Within DFT-PBEsol, ordered Zn0.5Cd0.5HOF [Pm] (remark: without LO-TO splitting) is found to have a top zone-centre optical mode of 3258 cm-1.